β-YF3-structured YF<sub>3</sub> (001) with a Mg (0001) overlayer by r2SCAN+rVV10 (remark: this method failed a lab check: a work of adhesion's change between two substrates) => work of separation W<sub>sep</sub> 0.60 J/m², interfacial work of adhesion (bounded above by 2γ of the metal) 0.60 J/m², θ<sub>c</sub> 95 degrees
junction between SrSnO<sub>3</sub> and PbHfO<sub>3</sub>, coherently strained to (001)-oriented LaInO<sub>3</sub> by a dielectric-dependent hybrid with spin–orbit coupling (remark: this method failed a lab check: barrier for electrons) => CBM of PbHfO<sub>3</sub> relative to SrSnO<sub>3</sub> 0.769 eV
cubic La<sub>2</sub>Hf<sub>2</sub>O<sub>7</sub> (110) with an orthorhombic Ni<sub>3</sub>B (011) overlayer by r2SCAN+rVV10 with HSE06 band edges (remark: this method failed a lab check: a barrier's change between two metals on one substrate) => Schottky barrier Φ<sub>n</sub> 2.46 eV, Schottky barrier Φ<sub>p</sub> 3.45 eV
orthorhombic Ca<sub>2</sub>Si (001) with an orthorhombic Ni<sub>2</sub>Si (001) overlayer by r2SCAN+rVV10 with HSE06 band edges (remark: this method failed a lab check: a barrier's change between two metals on one substrate) => Schottky barrier Φ<sub>n</sub> 0.65 eV, Schottky barrier Φ<sub>p</sub> 0.03 eV
hexagonal Ta<sub>5</sub>N<sub>6</sub> (0001) on top of cubic Laves phase YRh<sub>2</sub> (111) by r2SCAN+rVV10 => work of separation W<sub>sep</sub> 4.67 J/m², smallest cross-interface atomic separation 2.26 Å, contact potential difference (CPD) 0.56 eV
face-centered cubic Pt (100) on top of rhombohedral Ba<sub>2</sub>NF (10-14) by r2SCAN+rVV10 => smallest cross-interface atomic separation 1.88 Å, interface dipole barrier 3.54 eV
Sr/AlGaSb<sub>2</sub> (110) stack by r2SCAN => interfacial energy -2.20 J/m²
AlAs0.0625P0.9375/In0.125Ga0.875P on In0.125Ga0.875P(001) by HSE06 with spin–orbit coupling => CBM of In<sub>0.125</sub>Ga<sub>0.875</sub>P relative to AlAs<sub>0.0625</sub>P<sub>0.9375</sub> 0.573 eV, VBM of AlAs<sub>0.0625</sub>P<sub>0.9375</sub> relative to In<sub>0.125</sub>Ga<sub>0.875</sub>P -0.558 eV, theoretical band gap E<sub>g</sub> of AlAs<sub>0.0625</sub>P<sub>0.9375</sub> 2.183 eV, theoretical band gap E<sub>g</sub> of In<sub>0.125</sub>Ga<sub>0.875</sub>P 2.197 eV